Calculated properties

At the r²SCAN level, Si at the Σ19 (331)[1-10] symmetric tilt grain boundary in fcc Cu (0.9 solute atoms per nm²) (remark: this method missed its lab check) shows a segregation energy from its most stable site in bulk Cu (negative if bound) (most stable site) of -0.21 eV.